Computed values

Task: estimate the r2SCAN meta-GGA result for an O vacancy holding one H (charge -1; with two electrons trapped on metals) in amorphous In-Ga mixed oxide with a molar In-to-Ga ratio of 1:2 (remark: not checked against measurements; a learned potential made the glass; with the core hole its sign may differ; some sites may ionize in a larger cell; some sites aren't minima in HSE06; some sites include a lasting rearrangement of the glass; most sites are probably less stable than at charge +1).
Answer: 1σ of the initial-state O 1s ΔBE across 25 sites (mean over O within 4 Å of the defect, vs. the same atoms without the defect) 0.12 eV